Computed values

Mn6O20Sr7 (Amm2, No. 38) by HSE06 → theoretical lowest direct bandgap 2.92 eV
As4OSSn6 (001) (Cm, No. 8) by r²SCAN → surface energy σ 0.25 J m⁻²
HgMg24O32Zn7 (P-42m, No. 111) by HSE06 → theoretical bandgap 2.74 eV
Hf5Hg4N4 (P6_3/mmc, No. 194) by r²SCAN → E_f -1.16 eV per atom
Sc15Hf6Hg4Cd2B36 (C2/m) by r²SCAN → V/N 11.7 Å³ per atom
BaCuPt4 (P-6m2, No. 187) by r²SCAN → E_f -0.56 eV per atom
zincblende aluminium arsenide (F-43m, No. 216) by HSE06 → theoretical lowest direct bandgap 2.93 eV, theoretical band-gap energy (incl. SOC) 1.98 eV; vs measured: smallest direct gap 2.95 eV (cubic), band gap 2.15 eV (zinc blende, 300 K, indirect)
FeNi3 (Pmmn, No. 59) by r²SCAN (remark: 44% if the elements aren't told apart) → Wulff area fraction of the main facet family 30 %